[r2SCAN meta-GGA] Zr3V in Fm-3m: electronic DOS in a window of about ±0.4 eV centered on the Fermi energy = 0.998 states/eV per atom, spin polarization near the Fermi level = -13.48 %, maximum site-projected spin moment = 2.301 Bohr magnetons
[DFT-LDA] TiAl in Pnma: computed VBM–CBM gap = 0.0 eV [experiment: TiAl (phase not stated): band gap 0 eV (metallic, no gap)]
[PET-OMAD-S (machine-learned potential)] L21 NbRu2Al: Voigt–Reuss–Hill shear modulus = 125.8 GPa, E_Hill = 319.1 GPa, c11 = 402.3 GPa, c12 = 143.5 GPa, c44 = 123.4 GPa, Poisson's ratio νH in the Hill approximation = 0.269
[DFT (PBEsol)] YAlN2 in P3m1: static dielectric constant = 12
[SCAN] LuNi2Si2 in I4/mmm: electronic DOS in a window of about ±0.2 eV centered on the Fermi energy = 0.591 states/eV per atom